Computed values

* Cr2Mo2Te5 (P63/mmc): r2SCAN+rVV10 (remark: the magnetic order is undecided) max. atomic moment 3.26 μB, magnetic polarization J 0.31 T, abs((N_↑ − N_↓)/(N_↑ + N_↓)) at E$_{F}$ 39 %, lowest energy among non-FM spin configurations, referenced to FM 0.0 meV per magnetic atom
* Bi2ZnTiO6 (P3): r2SCAN+D4 total magnetic moment per atom 0.0 Bohr magnetons per atom
* Fe3 Ga1 O6 (Ima2): r2SCAN+U calculated density 5.08 g/cc, energy above the convex hull of competing phases 66 meV/atom
* Cu1 Ge12 P3 Si16 (P1): r2SCAN calculated bandgap energy 0.2 eV
* Al1 Ge1 Se1 (R$\bar{3}$m): HSE06 calculated bandgap energy 1.4 eV
* As1 Pt1 Sc1 (F$\bar{4}$3m): r2SCAN atomic volume 19 Å³ per atom
* O5 Ti2 Zr1 (C2/m): r2SCAN+U calculated density 4.52 g/cc, energy above the convex hull of competing phases 82 meV/atom
* Ti3Nb3CdGa (R3): r2SCAN+rVV10 atomic volume 17 Å³ per atom